According to r2SCAN, BaNiHfS3 (space group Cmcm) has a CIE L* of 68, a redness (a*) of -3, a b* coordinate in CIELAB colour space of 5 and a C* of 6.
According to r²SCAN+rVV10, Ba2IrPdN (space group P4/mmm) has a CIE L* of 74, a redness (a*) of 1, a b* coordinate in CIELAB colour space of -4 and a C* of 4.
At the r2SCAN level, BaMg2Ge2 (space group P4/nmm) shows a CIE L* of 69, a redness (a*) of -2, a b* coordinate in CIELAB colour space of -11 and a C* of 11.
At the r2SCAN level, NbFe₉Al₂ (space group P4/mmm, no. 123) shows a CIE L* of 83, a redness (a*) of 1, a b* coordinate in CIELAB colour space of 4 and a C* of 5.
At the r2SCAN level, La2IrGa (space group P21/m) shows a CIE L* of 72, a redness (a*) of 3, a b* coordinate in CIELAB colour space of 0.00 and a C* of 3.
At the r2SCAN level, Y₆SbAs₂P₃ (space group C2/m, no. 12) shows a CIE L* of 66, a redness (a*) of 1, a b* coordinate in CIELAB colour space of 1 and a C* of 1.
According to r2SCAN, Sr₂Ni₄Ga₃ (space group Cmce, no. 64) has a CIE L* of 80, a redness (a*) of 0.00, a b* coordinate in CIELAB colour space of 7 and a C* of 7.
At the r2SCAN level, AuAsO3 (space group C2/m) shows a CIE L* of 48, a redness (a*) of 0.00, a b* coordinate in CIELAB colour space of -4 and a C* of 4.
At the r2SCAN level, Mg₂MnNi₂ (space group Immm, no. 71) shows a CIE L* of 80, a redness (a*) of 1, a b* coordinate in CIELAB colour space of 6 and a C* of 6.
According to r2SCAN, CuSn (space group Pnma, no. 62) has a CIE L* of 89, a redness (a*) of -3, a b* coordinate in CIELAB colour space of 2 and a C* of 3.
At the r2SCAN level, HfTiAs₂ (space group P3̄m1, no. 164) shows a CIE L* of 69, a redness (a*) of 3, a b* coordinate in CIELAB colour space of -1 and a C* of 3.
At the r2SCAN level, MnPd₄Au₄ (space group I4/mmm, no. 139) shows a CIE L* of 80, a redness (a*) of 1, a b* coordinate in CIELAB colour space of 5 and a C* of 5.
According to r2SCAN, Hf₂RuIn (space group P4/mmm, no. 123) has a CIE L* of 78, a redness (a*) of 1, a b* coordinate in CIELAB colour space of 0.00 and a C* of 1.
According to r2SCAN, CsGa₇ (space group R3̄m, no. 166) has a CIE L* of 82, a redness (a*) of -1, a b* coordinate in CIELAB colour space of -3 and a C* of 3.
According to r2SCAN, YRu₂Al₁₀ (space group Cmcm, no. 63) has a CIE L* of 81, a redness (a*) of 0.00, a b* coordinate in CIELAB colour space of 2 and a C* of 2.
According to r2SCAN, La₃Pd₃Al (space group Cmcm, no. 63) has a CIE L* of 80, a redness (a*) of 0.00, a b* coordinate in CIELAB colour space of 15 and a C* of 15.